Calculated properties

We ran HSE06 on r²SCAN geometries on a Zn atom (neighbours O at 1.95, 1.97 and 1.98 Å; H at 1.65 Å; nearest metal In at 2.87 Å; 1.64 Å from the defect) at interstitial H (charge -1; as H on metal; nearest metals Zn at 1.6 Å, In at 2.2 Å, Zn at 2.4 Å, Zn at 3.1 Å and In at 3.3 Å) in amorphous ternary oxide containing indium and zinc in a mole ratio of 1 to 2 (remark: such values missed their lab check; a learned potential made the glass; usually not the lowest form at this charge) and found that its ⁶⁷Zn NMR quadrupolar coupling parameter C_Q is -13.0 MHz and its quadrupolar asymmetry is 0.64.
We ran LAK on r²SCAN geometries on a Zn atom (bonded to 5 O; 2.95 Å from the defect) at interstitial H (charge -1; as a hydroxyl; nearest metals Zn at 2.3 Å, Zn at 2.4 Å, Ga at 2.6 Å, Zn at 2.9 Å and Ga at 2.9 Å) in amorphous ternary oxide containing gallium and zinc in a mole ratio of 1 to 1 (remark: such values missed their lab check; a learned potential made the glass; metals trap two of the electrons; includes a lasting rearrangement of the glass) and found that its ⁶⁷Zn NMR quadrupolar coupling parameter C_Q is -17.1 MHz.
When a Zn atom (bonded to 3 O and 2 H; to 4 O without the defect; 1.66 Å from the defect) at an O vacancy holding two H (charge 0; as two H on metals; the missing O was bonded to 2 In and 1 Zn; nearest metals Zn at 2.0 Å, In at 2.1 Å, Zn at 2.9 Å, In at 3.1 Å and Zn at 3.4 Å) in amorphous indium gallium zinc oxide with an atomic ratio of In:Ga:Zn = 2:1:2 is calculated with r2SCAN (remark: such values missed their lab check; a learned potential made the glass; includes a lasting rearrangement of the glass), the ⁶⁷Zn NMR quadrupolar coupling parameter C_Q is 15.1 MHz and the quadrupolar asymmetry is 0.56.
We ran r2SCAN on a Zn atom (bonded to 4 O at 1.87 to 2.10 Å) in amorphous ternary oxide containing indium and zinc in a mole ratio of 1 to 3 (non-defective cell, melt-quench realization 6) (remark: such values missed their lab check; a learned potential made the glass) and found that its ⁶⁷Zn NMR quadrupolar coupling parameter C_Q is 30.3 MHz and its quadrupolar asymmetry is 0.52.
We ran LAK on r²SCAN geometries on a Zn atom (bonded to 4 O; 3.95 Å from the defect) at interstitial H (charge +1; as a hydroxyl; nearest metals Zn at 2.3 Å, In at 2.4 Å, Ga at 2.6 Å, In at 2.6 Å and Ga at 2.8 Å) in amorphous indium gallium zinc oxide with an atomic ratio of In:Ga:Zn = 1:2:1 (remark: such values missed their lab check; a learned potential made the glass) and found that its ⁶⁷Zn NMR quadrupolar coupling parameter C_Q is 14.7 MHz.
We ran r2SCAN on a Zn atom (bonded to 4 O; 3.95 Å from the defect) at an O vacancy (charge 0; the missing O was bonded to 1 Ga and 3 Zn; nearest metals Zn at 1.4 Å, Zn at 1.8 Å, Zn at 1.9 Å, Ga at 3.0 Å and Zn at 3.4 Å) in amorphous ternary oxide containing gallium and zinc in a mole ratio of 1 to 5 (remark: such values missed their lab check; a learned potential made the glass; includes a lasting rearrangement of the glass) and found that its ⁶⁷Zn NMR quadrupolar coupling parameter C_Q is 31.1 MHz and its quadrupolar asymmetry is 0.21.
We ran LAK on r²SCAN geometries on a Zn atom (bonded to 3 O and 1 H; to 4 O without the defect; 1.72 Å from the defect) at interstitial H (charge -1; as H on metal; nearest metals Zn at 1.7 Å, Zn at 1.7 Å, Zn at 2.1 Å, Zn at 2.6 Å and In at 3.1 Å) in amorphous ternary oxide containing indium and zinc in a mole ratio of 1 to 5 (remark: such values missed their lab check; a learned potential made the glass; usually not the lowest form at this charge) and found that its ⁶⁷Zn NMR quadrupolar coupling parameter C_Q is 20.3 MHz.
We ran r2SCAN on a Zn atom (bonded to 3 O; to 4 O without the defect; 2.96 Å from the defect) at interstitial H (charge -1; as a hydroxyl; nearest metals Ga at 2.4 Å, Zn at 2.5 Å, Zn at 2.5 Å, Zn at 2.7 Å and Zn at 2.7 Å) in amorphous ternary oxide containing gallium and zinc in a mole ratio of 1 to 2 (remark: such values missed their lab check; a learned potential made the glass; metals trap two of the electrons, and in HSE06 such forms are almost never as stable as charge +1; includes a lasting rearrangement of the glass) and found that its ⁶⁷Zn NMR quadrupolar coupling parameter C_Q is 59.2 MHz and its quadrupolar asymmetry is 0.18.
We ran HSE06 on r²SCAN geometries on a Zn atom (bonded to 4 O; 2.99 Å from the defect) at interstitial H (charge +1; as a hydroxyl; nearest metals Ga at 2.3 Å, Zn at 2.4 Å, Ga at 2.5 Å, Ga at 2.5 Å and Zn at 2.6 Å) in amorphous Ga-Zn oxide (Ga:Zn = 2:1) (remark: such values missed their lab check; a learned potential made the glass) and found that its ⁶⁷Zn NMR quadrupolar coupling parameter C_Q is -31.1 MHz.
When a Zn atom (neighbours O at 1.99, 2.00 and 2.01 Å; H at 1.60 Å; nearest metal Zn at 2.66 Å; 1.6 Å from the defect) at interstitial H (charge -1; as H on metal; nearest metals Zn at 1.6 Å, Zn at 1.9 Å, Ga at 2.5 Å, Zn at 2.6 Å and Ga at 3.0 Å) in amorphous indium gallium zinc oxide with an atomic ratio of In:Ga:Zn = 1:1:2 is calculated with r2SCAN (remark: such values missed their lab check; a learned potential made the glass; usually not the lowest form at this charge), the ⁶⁷Zn NMR quadrupolar coupling parameter C_Q is -16.0 MHz and the quadrupolar asymmetry is 0.71.
We ran HSE06 on r²SCAN geometries on a Zn atom (bonded to 4 O; to 5 O without the defect; 2.45 Å from the defect) at an O vacancy holding two H (charge +2; as one H on metal and a hydroxyl; the missing O was bonded to 3 In and 1 Zn; nearest metals In at 2.1 Å, In at 2.1 Å, Zn at 2.5 Å, In at 2.6 Å and Zn at 3.2 Å) in amorphous indium gallium zinc oxide with an atomic ratio of In:Ga:Zn = 2:1:3 (remark: such values missed their lab check; a learned potential made the glass) and found that its ⁶⁷Zn NMR quadrupolar coupling parameter C_Q is 19.2 MHz.
When a Zn atom (bonded to 4 O; 3.88 Å from the defect) at interstitial H (charge -1; as a hydroxyl; nearest metals Ga at 2.3 Å, Zn at 2.3 Å, Zn at 2.6 Å, Zn at 2.7 Å and Zn at 2.8 Å) in amorphous indium gallium zinc oxide with an atomic ratio of In:Ga:Zn = 1:3:6 is calculated with HSE06 on r²SCAN geometries (remark: such values missed their lab check; a learned potential made the glass; metals trap two of the electrons, and in HSE06 such forms are almost never as stable as charge +1; the sign means little, as η is near 1), the ⁶⁷Zn NMR quadrupolar coupling parameter C_Q is -21.2 MHz.
When a Zn atom (bonded to 3 O; to 4 O without the defect; 3.16 Å from the defect) at an O vacancy holding two H (charge 0; as two H on metals; the missing O was bonded to 1 In and 3 Zn; nearest metals Zn at 1.8 Å, In at 1.9 Å, Zn at 2.0 Å, Zn at 3.2 Å and Zn at 3.2 Å) in low-density a-InGaZnO$_{4}$ (ρ = 4.75 g/cm³) is calculated with LAK on r²SCAN geometries (remark: such values missed their lab check; a learned potential made the glass; includes a lasting rearrangement of the glass), the ⁶⁷Zn NMR quadrupolar coupling parameter C_Q is 46.6 MHz.
We ran HSE06 on r²SCAN geometries on a Zn atom (bonded to 5 O; 3.45 Å from the defect) at interstitial H (charge -1; as H on metal; nearest metals Zn at 1.7 Å, In at 2.0 Å, Zn at 2.8 Å, In at 3.3 Å and Zn at 3.4 Å) in amorphous indium gallium zinc oxide with an atomic ratio of In:Ga:Zn = 1:1:4 (remark: such values missed their lab check; a learned potential made the glass; usually not the lowest form at this charge) and found that its ⁶⁷Zn NMR quadrupolar coupling parameter C_Q is -19.0 MHz.